Computed values

- ordered Ta0.75Nb0.25C in R-3m, no. 166, neutral C vacancy (VC) (next to 3 Nb and 3 Ta), supercell size: 32 atoms, reference: pure elements: r2SCAN+rVV10 (remark: doubtful: it includes the strain energy of another functional's geometry) energy of formation 0.73 eV
- AgCaAs (11-20) surface in P6_3/mmc, no. 194, 6.6 Å thick film: r²SCAN E_surf 0.95 J/m²